Simulation summary

α-In2Se3-type monolayer of In2SSe2 (Se-In-S-In-Se from the bottom), octahedral-metal form with centred middle anion (AbCaB), at the polar phase's lattice
functional: DFT-r2SCAN
remark: not checked against measurements
energy relative to the polar form: 234.17 meV per 5-atom cell